Calculated properties

Task: estimate the r2SCAN+rVV10 result for BiKMg (space group P4/nmm).
Answer: K 3p electron count per atom (filled states) 6.0, centre of gravity of the occupied K 3p states with respect to the top of the valence band -14.78 eV, Bi 6s electron count per atom (filled states) 1.8, centre of gravity of the occupied Bi 6s states with respect to the top of the valence band -10.12 eV, Bi 6p electron count per atom (filled states) 4.8 and centre of gravity of the occupied Bi 6p states with respect to the top of the valence band -1.53 eV

Task: estimate the r2SCAN+rVV10 result for AgCeSTe (space group R-3m).
Answer: calculated VBM–CBM gap 0.49 eV

Q: What does hybrid DFT (HSE06) give for GdCu2O4 (space group C2/c)?
A: The calculated Eg (direct) is 1.88 eV.

Q: What does DFT (r2SCAN) give for NaAtO3 (space group Pnma)?
A: The electron effective mass me* along the b direction is 1.0 m_0, the effective electron mass in the a direction is 1.6 m_0 and the c-axis electron effective mass is 2.0 m_0.

Q: What does DFT (r2SCAN) give for Ca3Cu4Ge4 (space group Immm)?
A: The abs. cross section per particle volume (small sphere in water, 400–700 nm) is 15 μm²/μm³ and the abs. cross section per particle volume (small sphere in water, 700–1350 nm) is 11 μm²/μm³.

Task: estimate the DFT (r2SCAN) result for Pd6In5Ga (space group Cmmm).
Answer: avg. Bader vol. (Pd) 18.2 Å3, avg. Bader vol. (In) 16.4 Å3 and avg. Bader vol. (Ga) 12.8 Å3

Task: estimate the DFT (r2SCAN) result for Mg7Sb (space group Fm-3m).
Answer: ε″ (interband, 3 eV) 7.1 and ε″ (interband, 5 eV) 1.5

Q: What does hybrid DFT (HSE06) give for RbLiCe2S4 (space group Cmcm)?
A: The calculated VBM–CBM gap is 2.60 eV.

Q: What does hybrid DFT (HSE06) give for F5Fr2MoO (space group I4mm)?
A: The calculated Eg (direct) is 3.31 eV.

Q: What does DFT (r2SCAN) give for Zr4SnC2Bi (space group P-6m2)?
A: The unscreened Drude plasma energy is 5.09 eV, the lowest bare plasma energy over all polarisations is 2.47 eV, the ħω of the lowest plasmon is 16.92 eV, the solar absorptance of an opaque sample is 42 %, the visible light transmission (VLT) through a 10 nm film is 28 % and the spectral extent of optical hyperbolicity is 0.00 eV.

Q: What does r2SCAN+rVV10 give for AuBaLaTe3 (space group Cmcm)?
A: The slope of Eg versus pressure is -38.0 meV/GPa, the calculated change in band gap per unit volumetric strain is 1.48 eV, the calculated logarithmic volume derivative of the minimum direct bandgap is 0.79 eV and the inverse volume compressibility is 38.8 GPa.

Task: estimate the DFT (r2SCAN) result for Al3GaY2 (space group Pmm2).
Answer: unscreened Drude plasma energy 4.67 eV, lowest bare plasma energy over all polarisations 4.06 eV, ħω of the lowest plasmon 14.56 eV, solar absorptance of an opaque sample 44 %, visible light transmission (VLT) through a 10 nm film 19 % and spectral extent of optical hyperbolicity 0.00 eV

Task: estimate the DFT (r2SCAN) result for InNbPd2 (space group P4/mmm).
Answer: avg. Bader vol. (Pd) 18.1 Å3, avg. Bader vol. (Nb) 14.7 Å3 and avg. Bader vol. (In) 16.1 Å3

Q: What does DFT (r2SCAN) give for LiMgTl (space group P63/mmc)?
A: The N(EF) is 0.31 per eV per atom.

Q: What does DFT (r2SCAN) give for Ca2Ir4ZnGe3 (space group P-4m2)?
A: The second-order elastic constant C11 is 211 GPa, the second-order elastic constant C12 is 97.6 GPa, the second-order elastic constant C13 is 126 GPa, the second-order elastic constant C33 is 210 GPa, the second-order elastic constant C44 is 42.5 GPa and the second-order elastic constant C66 is 61.6 GPa.

Q: What does DFT (r2SCAN) give for Ru5W (space group Amm2)?
A: The closest Ru–Ru contact distance is 2.65 angstrom and the W–Ru nearest-neighbor distance is 2.67 angstrom.